First-principles data

1. chalcopyrite AISe: r²SCAN a 6.151 Å, lattice constant c 11.87 Å, ρ 5.627 g cm⁻³, average nearest-neighbor distance 2.621 Å [experiment: a = 6.102, c = 11.69 Å (chalcopyrite, 298 K), density 5.81 g/cm³ (chalcopyrite, X-ray)]
2. ordered W₀.₅Mo₀.₅Rh [I4/mmm]: r²SCAN a 3.864 Å, lattice constant c 7.797 Å, ρ 13.85 g cm⁻³, average nearest-neighbor distance 2.733 Å